Simulation summary

formula & space group & case & theory & remark & result \\
\hline
Ni3AuSn2 & P6_3/mmc & - & r²SCAN & doubtful & DOS within ~0.4 eV of E_F 0.508 states/eV per atom \\
Sc8In2AlGa & Imm2 & +1.5% biaxial strain in the (100) plane & HSE06 & - & DOS within ~0.4 eV of E_F 0.871 states/eV per atom \\
NiPd7B4 & Cm & -1.6% [001] uniaxial strain & PBEsol & - & DOS within ~0.4 eV of E_F 0.286 states/eV per atom; ΔE vs. the undeformed cell 2.104 meV/atom; axial stress under uniaxial loading (tensile positive) -3.473 GPa \\
Zr3Pd2Si3 & Cmcm & - & PBEsol & - & DOS within ~0.4 eV of E_F 0.446 states/eV per atom \\
ordered Hf0.25Ti0.75Se2 & C2/m & at 1 GPa & r²SCAN & - & DOS within ~0.4 eV of E_F 0.203 states/eV per atom \\
Mg2Mo4NiRh5 & I4/mmm & - & r²SCAN & - & DOS within ~0.4 eV of E_F 0.636 states/eV per atom \\
PbGe5Se8 & C2/m & - & r2SCAN+rVV10 & - & DOS within ~0.4 eV of E_F 0.446 states/eV per atom \\
Sn3Si5C6Ge2 & P3m1 & +1.6% biaxial strain in the (0001) plane, other dimensions held & TM & - & DOS within ~0.4 eV of E_F 0.123 states/eV per atom \\
Co8Fe4AlSi3 & Pm-3m & - & LDA & - & DOS within ~0.4 eV of E_F 1.108 states/eV per atom; spin polarisation near the Fermi level -65.60 %; maximum local spin moment 2.644 μB \\
BiSb3S6 & C2/c & - & HSE06 & doubtful: the cells may differ in a second way, such as a distortion that only some of them made, so their differences needn't come from the stated change & DOS within ~0.4 eV of E_F 0.258 states/eV per atom \\
Zr3Hf2TiGe2P & Amm2 & ordering with Amm2 symmetry, 33% of pairs unlike & r²SCAN & - & DOS within ~0.4 eV of E_F 0.401 states/eV per atom; E_rel (reference: Amm2 ordering, 67% unlike pairs) 3.743 meV/atom \\
Cd3Zn3SeTe5 & P2/m & at 1.5 GPa & PBEsol & - & DOS within ~0.4 eV of E_F 0.371 states/eV per atom \\